Calculated properties

formula  system  theory  remark  result
N2* on PF3-precovered Ru(0001), 2.9 PF3 nm⁻²  periodic surface cell of 1.02 square nanometres  rev-vdW-DF2  -  q_Bader(ads) -0.20 e; work-function difference between the surface with and without the adsorbate 0.02 eV; highest harmonic wavenumber of the adsorbate 2143 cm⁻¹
Mo(CO)6 on Mo(321) with 10.8 preadsorbed H atoms per nm²  periodic surface cell of 1.67 square nanometres  rev-vdW-DF2  it may split as it lands  q_Bader(ads) -3.34 e; work-function difference between the surface with and without the adsorbate 0.22 eV; highest harmonic wavenumber of the adsorbate 2036 cm⁻¹
Co(acac)3 adsorbed on Si-terminated CoSi2(111) precovered with 6.1 H per nm²  1.49 nm² cell, acac: acetylacetonate  rev-vdW-DF2  -  q_Bader(ads) -1.14 e; work-function difference between the surface with and without the adsorbate -1.25 eV; highest harmonic wavenumber of the adsorbate 3117 cm⁻¹
AlH(CH3)2Cl* on Al/Ru-terminated RuAl(110)  -  rev-vdW-DF2  some starts fell apart, so it may be short-lived  q_Bader(ads) -0.48 e; ΔWF on adsorption, 1.01 nm² per adsorbate -0.25 eV; highest harmonic wavenumber of the adsorbate 3024 cm⁻¹
AlCl3/Al-terminated Al3Ti(110) with an I precoverage of 6.4 nm⁻²  periodic surface cell of 1.4 square nanometres  rev-vdW-DF2  an adsorbed state may be short-lived; the layer has a lower arrangement that the search missed  q_Bader(ads) -0.08 e; work-function difference between the surface with and without the adsorbate 0.80 eV; highest harmonic wavenumber of the adsorbate 550 cm⁻¹
NbBr5 on Si-precovered (13.7 nm⁻²), Si-terminated NbSi2(10-12)  periodic surface cell of 1.53 square nanometres  rev-vdW-DF2  the surface itself rearranges; the layer has a lower arrangement that the search missed  q_Bader(ads) -1.18 e; work-function difference between the surface with and without the adsorbate 0.57 eV; highest harmonic wavenumber of the adsorbate 248 cm⁻¹
CF2 on alpha-Al2O3(1-102) bearing 4.1 singly coordinated OH and 4.1 bridging OH per nm²  0.82 intact molecules per nm²  r2SCAN+rVV10  at best metastable, as a reacted form is lower in r2SCAN+rVV10  total Bader charge summed over the adsorbate atoms, net of nuclear charge -0.27 e; vacuum energy level shift on adsorption 0.02 eV
SiH3 adsorbed on Ru/Si-terminated CsCl-type RuSi(110) precovered with 12.3 O per nm²  0.97 nm² cell  rev-vdW-DF2  the surface itself rearranges; the layer rearranges into a lower form than its reference; the search may have missed a lower arrangement of the layer; may include a further rebuilding of the surface  q_Bader(ads) 0.16 e; work-function difference between the surface with and without the adsorbate -0.11 eV; highest harmonic wavenumber of the adsorbate 2138 cm⁻¹
H2 adsorbed on Ni-terminated δ-Ni2Si(100) (axes b < a < c) precovered with 5.7 SiCl per nm²  1.05 nm² cell  rev-vdW-DF2  -  q_Bader(ads) 0.00 e; work-function difference between the surface with and without the adsorbate -0.07 eV; highest harmonic wavenumber of the adsorbate 2944 cm⁻¹
GaEt3 adsorbed on Ge(100)-(2×1), with one Cl on each dimer atom  coverage 0.78 per nm², intact  r2SCAN+rVV10  at best metastable, as a reacted form is lower in r2SCAN+rVV10  total Bader charge summed over the adsorbate atoms, net of nuclear charge 0.00 e; vacuum energy level shift on adsorption 0.07 eV
WCl5 on θ-TaN(0001) carrying a complete NH overlayer in the lattice sites of the next N layer  1.12 intact molecules per nm²  r2SCAN+rVV10  the program warned about an electronic state; an idealized termination  total Bader charge summed over the adsorbate atoms, net of nuclear charge -0.66 e; ΔΦ_ads 2.29 eV; adsorbate spin magnetic moment from Hirshfeld partitioning (absolute value) 1.74 Bohr magnetons
Ir(cod)Cp adsorbed on Ir(111) precovered with 5.6 NH per nm²  1.61 nm² cell, cod: 1,5-cyclooctadiene  rev-vdW-DF2  the layer has a lower arrangement that the search missed; the search may have missed a lower arrangement of the layer  q_Bader(ads) -0.03 e; work-function difference between the surface with and without the adsorbate 0.03 eV; highest harmonic wavenumber of the adsorbate 3153 cm⁻¹
CoCp2 adsorbed on bare Rh(111)  1.01 intact molecules per nm²  r2SCAN+rVV10  partly dissociated, with a bond stretched by over 18%  total Bader charge summed over the adsorbate atoms, net of nuclear charge -0.13 e; adsorbate spin magnetic moment from Hirshfeld partitioning (absolute value) 1.73 Bohr magnetons
HNMe2 adsorbed on GaN(0001), with three Cl for every four top Ga atoms  0.95 intact molecules per nm²  r2SCAN+rVV10  the slab has an unscreened polarization field  total Bader charge summed over the adsorbate atoms, net of nuclear charge 0.02 e; vacuum energy level shift on adsorption -0.27 eV
CH3 adsorbed on Si-terminated PtSi(011) (axes b < a < c) precovered with 3.8 CH2CHCH2 per nm²  periodic surface cell of 1.58 square nanometres  rev-vdW-DF2  -  q_Bader(ads) -0.64 e; work-function difference between the surface with and without the adsorbate 0.09 eV; highest harmonic wavenumber of the adsorbate 3017 cm⁻¹
ZrCl4 adsorbed on zinc-blende ZnS(110), with one H2S for each top Zn, a third of them split into SH and H  coverage 0.82 per nm², intact  r2SCAN+rVV10  at best metastable, as a reacted form is lower in r2SCAN+rVV10  total Bader charge summed over the adsorbate atoms, net of nuclear charge -0.08 e; vacuum energy level shift on adsorption 0.71 eV
ZrCp(NMe2)3 adsorbed on bare wurtzite ZnO(10-10)  0.54 intact molecules per nm²  r2SCAN+rVV10  partly dissociated, with a bond stretched by over 18%  total Bader charge summed over the adsorbate atoms, net of nuclear charge 0.23 e; vacuum energy level shift on adsorption -0.78 eV
H/Al3Sc(111) (Al/Sc termination, Sc precoverage 6.9 nm⁻²)  periodic surface cell of 1.16 square nanometres  rev-vdW-DF2  the program warned about an electronic state  q_Bader(ads) -0.79 e; work-function difference between the surface with and without the adsorbate -0.03 eV; highest harmonic wavenumber of the adsorbate 987 cm⁻¹
O3 on clean β-Si3N4(10-10)  0.76 intact molecules per nm²  r2SCAN+rVV10  a bond of the surface opens  total Bader charge summed over the adsorbate atoms, net of nuclear charge -1.68 e; vacuum energy level shift on adsorption 0.10 eV
ZnEt2 adsorbed on diamond(111), with one H on each top C atom  coverage 1.14 per nm², intact  r2SCAN+rVV10  -  total Bader charge summed over the adsorbate atoms, net of nuclear charge -0.02 e; vacuum energy level shift on adsorption 0.00 eV
MoCl5 adsorption on fluorinated rutile-phase SnO2(110) (4.7 F_t and 4.7 F_br per nm²)  0.78 intact molecules per nm²  r2SCAN+rVV10  the gap nearly closes, so it's sensitive to the cell and method  total Bader charge summed over the adsorbate atoms, net of nuclear charge 0.50 e; vacuum energy level shift on adsorption -1.44 eV; adsorbate spin magnetic moment from Hirshfeld partitioning (absolute value) 0.43 Bohr magnetons
SiH3SiH2SiH2 adsorbed on Si-terminated tetragonal WSi2(112) precovered with 4.8 CH3 per nm²  1.24 nm² cell  rev-vdW-DF2  -  q_Bader(ads) -0.20 e; work-function difference between the surface with and without the adsorbate 0.39 eV; highest harmonic wavenumber of the adsorbate 2153 cm⁻¹
CCHCC on Si-terminated HfSi(210) (b < c < a setting)  -  rev-vdW-DF2  -  q_Bader(ads) -2.98 e; ΔWF on adsorption, 1.07 nm² per adsorbate 0.23 eV; highest harmonic wavenumber of the adsorbate 2975 cm⁻¹
CH3CH2CH2C on θ-CuAl2(101), Al/Cu termination  -  rev-vdW-DF2  -  q_Bader(ads) -1.56 e; ΔWF on adsorption, 1.41 nm² per adsorbate -0.21 eV; highest harmonic wavenumber of the adsorbate 3001 cm⁻¹